{"compound": "hydroxylated α-cristobalite SiO₂(101) (single silanols, 4.9 OH/nm²)", "system": "band of the Si-O stretch of OH bonded to Si (mixed with the motion of the slab's own bonds; bend of OH bonded to Si; the higher in wavenumber of 2 such; 3 modes per cell) at the reacting site after the step La-O-H* + HfCl4 → La-O-HfCl3* + HCl (earlier: LaCp3 binds at O-H and loses Cp as CpH, then H2O replaces the grafted group's Cp with OH, releasing CpH (twice)), in-plane cell area of 1.6 nm²", "method": "rev-vdW-DF2", "remark": "not checked against measurements; the product may have lower forms", "infrared intensity (per cell, field normal to the surface) [km/mol]": 71}